Calculated properties

Within hybrid DFT (HSE06), the monoclinic Rb2TcBr2I4 (001) surface [#12] (6.3 Å thick) (remark: doubtful: a label or description may not fit the structure that was computed) is found to have a WF of 5.65 eV.
the hexagonal CrNi5 (10-10) surface [#189] (7.4 Å thick) was studied in DFT (PBEsol), where its WF equals 4.84 eV.
Within HISS+SOC, the orthorhombic Rh2B (001) surface [#58] (6.3 Å thick) is found to have a WF of 4.92 eV.
the orthorhombic Cs2Pt2NiSe4 (110) surface [#69] (8.5 Å thick) was studied in HLE16, where its WF equals 4.87 eV.
Within DFT (PBEsol), Pb substituting for Bi in a sheet of SiBiTe3 (1 in 6) (remark: doubtful) is found to have a WF of 5.16 eV.
Within DFT (PBEsol), the orthorhombic ordered TaNiGe0.5Si0.5 (010) surface [#26] (7.1 Å thick) is found to have a WF of 4.33 eV.
Within DFT (PBEsol), the orthorhombic Hf2NiC (110) surface [#63] (9.8 Å thick) is found to have a WF of 3.41 eV.
the cubic Cr (311) surface [#229] (8.9 Å thick) was studied in DFT (r2SCAN), where its WF equals 4.05 eV. Measurements on Cr (α, bcc, Im-3m) find a work function of 4.5 eV.